Formula & System & Theory & Remark & Result \\
\hline
F-terminated Si(111) (one F per surface Si atom) & etch step (*Si)3SiF + HCl(g) → (*Si)2SiClF + *SiH (HCl breaking the Si-Si back bond), periodic slab with a lateral area of 1.15 nm² & HSE06-D3(BJ)//r2SCAN+rVV10 with a CCSD(T) cluster correction & r2SCAN+rVV10 missed its lab check on barriers & activation barrier (from the adsorbed state) 2.22 eV; transition-state energy (relative to the separated reactants) 2.13 eV; reverse barrier 2.16 eV; overall barrier (largest rise from any state to a later one) 2.22 eV \\
α-cristobalite SiO$_{2}$(101) with 4.9 single Si-OH groups per nm² & reaction O-H* + HfI4 → O-HfI3* + HI (first ligand exchange), 1.63 nm² slab cell & rev-vdW-DF2//r2SCAN+rVV10 & r2SCAN+rVV10 missed its lab check on barriers; a lower path may exist & activation barrier (from the adsorbed state) 0.47 eV; transition-state energy (relative to the separated reactants) -0.39 eV; reverse barrier (from an intermediate) 0.34 eV; overall barrier (largest rise from any state to a later one, desorption included) 0.53 eV \\